r2SCAN+rVV10 run on Cl2 Hg1 Pa1 (R-3m, no. 166) finished: mean atomic volume = 26.8 Å^3/atom